DFT results

r2SCAN ΔSCF on HSE06 geometries run on amorphous Al2O3 on β-Ga2O3(-201), Ga atom (bonded to 5 O at 1.83 to 2.17 Å; 3.6 Å from the defect's centre; 0.2 Å into the β-Ga2O3 from the interface) at interstitial H (charge +1; 0.5 Å into the amorphous Al2O3 from the interface) in a stack (remark: atoms' shifts narrowly missed their lab check; one small model of the interface; the glass has partly ordered) finished: EB shift of Ga 2p referenced to the mean line in β-Ga2O3 without the defect = 0.53 eV
HSE06 + transition-state theory with a kT/h prefactor run on dangling bond of C3≡Si• type near the Al2O3/4H-SiC(0001) interface, 0.9 Å into the 4H-SiC from interface 1, the Si face, (0001), of 4H-SiC against Al2O3, total charge 0, reaction: Si-H → bare Si + H on a nearby anion (remark: one path at one site in one model; this method missed its lab check) finished: log10 of the ZPE-corrected forward rate constant in s⁻¹ at 125 °C = -15.7, log10 of the ZPE-corrected forward rate constant in s⁻¹ at 400 °C = -3.8
HSE06 ΔSCF on r2SCAN+rVV10 geometries run on α-cristobalite SiO2(101) surface with 2.4 OSi(CH3)3 and 2.4 OH groups per nm², F atom (in F3S; bonded to S; F-S 1.59 Å) of reacted SF4 (split into CH3F3S (with CH3 from the slab, with no bond to the surface) and F (on Si)), coverage 0.61 per nm² (remark: not checked against measurements; one of several forms of this termination; other products may be lower) finished: F 1s chemical shift referenced to gas-phase SF4, mean of 4 F bonded to S = -1.53 eV
r2SCAN run on ZrHfO4 in Pc, (La(Zr) + Sr(Hf)) complex, an ordered alloy, in its lowest form at each charge (remark: not checked against measurements) finished: lowest principal value of the defect elastic dipole, q = -1, Fermi energy at the valence-band maximum (expansion positive) = 27.5 eV, elastic dipole tensor, middle principal component, q = -1, EF at VBM, positive if the defect expands the lattice = 40.7 eV, most positive principal value of the elastic dipole tensor for charge state -1, Fermi level pinned at the VBM (positive for an expansive defect) = 48.9 eV
optB88-vdW//rev-vdW-DF2 run on AlH2(Me-amd) adsorbed on Al/Ni-terminated NiAl(110), Me-amd: N,N'-dimethylacetamidinate (remark: the same calculation in rev-vdW-DF2 missed its lab check on binding energies) finished: harmonic Gibbs free energy of adsorption at 10 Pa and 400 °C = -0.20 eV
r2SCAN run on cubic Mo3Si in Pm-3n, rhodium hopping between interstitial positions (remark: not checked against measurements) finished: 3D migration barrier = 0.93 eV, formation energy of the highest transition state for Rh migration, referenced to bulk Rh = 6.92 eV
HSE06 run on C in Fd-3m, Si on C's site next to interstitial C, charge +1, spin 1/2, about Cs symmetry, nucleus: C with 3 C at 1.52 to 1.53 Å and 1 Si at 1.76 Å, 4.04 Å from the atom with the most spin finished: smallest-magnitude principal value of the ¹³C hyperfine tensor = 16.8 MHz, ¹³C hyperfine principal value A2 (intermediate in magnitude) = 16.8 MHz, principal ¹³C hyperfine coupling constant of largest magnitude = 25.5 MHz, core-polarization contribution to the ¹³C isotropic hyperfine coupling constant = -2.63 MHz
r2SCAN run on orthorhombic antipolar HfO2 (space group No. 61, Pbca) containing neodymium on 6.25% of its cation sites and charge-balancing oxygen vacancies on 1.56% of its O sites, clamped to the polar phase's (001) plane at 0% biaxial strain, in its own lowest orientation, one quasi-random Hf30Nd2O63 cell (remark: not checked against measurements) finished: energy difference from the polar Pca2_1 film, E − E_film(Pca2_1) = -11.3 meV per formula unit